Formula & Space group & Theory & Calculated mBJ band gap indirectness (E_dir − Eg) [eV] \\
\hline
Ba2 Bi1 Lu1 O6 & R-3 & mBJ & 0.28 \\